First-principles data

tetragonal O6 Pt1 Sr2 Ti1 [I4/m, tetragonal], (001)-oriented surface by r²SCAN → surface energy per unit area 1.49 J/m²
monoclinic Ni1 Pd1 Si2 [P21/m, monoclinic], Mg interstitial (Mg(i)) by r²SCAN (remark: with one Si atom pushed out of its site) → intercalation voltage for one added Mg atom -0.79 V, relaxation volume of one Mg interstitial 21.4 Å³
tetragonal Ga12 La2 Pd1 [P4/nbm, tetragonal] by r²SCAN → magnetic moment per atom 0.00 μB/atom
Sc6CoNi2 [I4/mcm], face: (0 0 1) by r²SCAN → minimum surface energy among terminations of the (001) plane 1.17 J/m², work function Φ of the (001) surface (lowest-energy termination) 3.31 eV
Ti5VC3 [C2/m] by r²SCAN → largest atom-resolved magnetic moment 0.05 μ_B, μ0M 0.03 T, abs(P(EF)) 29 %
triclinic Bi1 Mn1 O5 V1 [P-1, triclinic] by r²SCAN+U → mass density 5.80 g/cm^3, decomposition energy ΔEd (compound minus competing phases) -20 meV/atom
orthorhombic Bi1 Ca1 Li1 [Pnma, orthorhombic] by r²SCAN → mean atomic volume 26.0 Å3/atom
monoclinic Ca1 Mo2 O7 [P21, monoclinic] by r²SCAN → dominant Raman peak position (shifts > 50 cm⁻¹) 969 cm⁻¹, differential Raman cross-section per unit volume of the most intense peak above 50 cm⁻¹ 88.2 10⁻⁹ per cm and steradian, combined scattering efficiency of all Raman peaks above 50 cm⁻¹ (longitudinal optical phonons omitted) 618.0 10⁻⁹ per cm and steradian, strongest-peak-to-total Raman area ratio A_peak/A_total 14 %, maximum zone-center phonon frequency without the nonanalytic correction 1006 cm⁻¹